First-principles data

Within CHGNet 0.3.0+D3(BJ) (machine-learned potential), WSSe (space group P-3m1) ([11-20] axis strained uniaxially by -0.75%) is found to have an energy difference ΔE with respect to the unstrained lattice of 0.250 meV atom⁻¹ and a uniaxial stress σ (positive in tension) of -0.609 GPa. Within DFT (LDA), h-BN (space group P6_3/mmc) ([0001] axis strained uniaxially by +1%) is found to have an energy difference ΔE with respect to the unstrained lattice of 0.030 meV atom⁻¹ and a uniaxial stress σ (positive in tension) of 0.276 GPa. Ge11Si (space group Cm) (ε_biax = +1% in the (010) plane, all other strains zero) was studied in PET-OMAD-S (machine-learned potential), where its energy difference ΔE with respect to the unstrained lattice equals 2.237 meV atom⁻¹ and its average in-plane stress (σxx + σyy)/2 (tensile > 0) equals 1.551 GPa. LaYAl2O6 (space group R32) ([0001] axis strained uniaxially by -1.2%) was studied in MACE-MPA-0 (machine-learned potential), where its energy difference ΔE with respect to the unstrained lattice equals 1.656 meV atom⁻¹ and its uniaxial stress σ (positive in tension) equals -4.127 GPa.